First-principles data

Compound; Case; Functional; Remark; Result
gas-phase reaction SiMe3(OH) → SiMe3 + OH; -; PBE0-D3(BJ); not checked against measurements; "bond strength as the dissociation enthalpy at T = 298 K 521.0 kJ/mol; reaction entropy change at 298 K, 1 bar 150 J/(mol K)"
the reaction AlBr3* → AlBr2* + Br* on Al-terminated γ-TiAl(110); -; optB88-vdW//rev-vdW-DF2; the same calculation in rev-vdW-DF2 missed its lab check; "energy barrier for the surface reaction from the adsorbed initial state 0.08 eV; transition-state energy relative to the gas-phase reactant -2.02 eV"
amorphous InGaZnO4 of low density (5.53 g/cm³); "O atom (bonded to 1 In, 1 Ga and 1 Zn; to 2 In, 1 Ga and 1 Zn without the defect; 3.95 Å from the defect) at interstitial H (charge +1; as a hydroxyl; nearest metals In at 2.6 Å, In at 2.6 Å, Ga at 2.8 Å, Zn at 3.1 Å and In at 3.1 Å)"; LAK on r2SCAN geometries; "such values missed their lab check; a learned potential made the glass; includes a lasting rearrangement of the glass"; ¹⁷O quadrupole coupling constant (C_Q) 3.86 MHz
atomic H adsorbate on the RuAl(100) surface with Al termination; -; r2SCAN+rVV10//rev-vdW-DF2; the same calculation in rev-vdW-DF2 missed its lab check; energy of formation from H2(g) -0.10 eV